Calculations on the (10-10) surface of MgAl (R-3m) (14.0 Å film) with GGA-PBEsol yield a work function of 3.78 eV.